InGaZnO₄ (amorphous, low density, 5.24 g/cm³), O atom (neighbours Ga at 1.81 Å (which has 4 O), Zn at 1.89 Å (3 O), In at 2.08 Å (5 O)), defect-free quenched configuration #4, spectral broadening 1 eV, measured ZnO peak used as the energy calibration standard | r²SCAN with a full core hole (remark: not checked against measurements; a learned potential made the glass) | σ_peak (O K-edge absorption, 1st of 2 peaks): 1.29 Mb | O K-edge XAS peak cross-section (peak 2 of 2): 0.92 Mb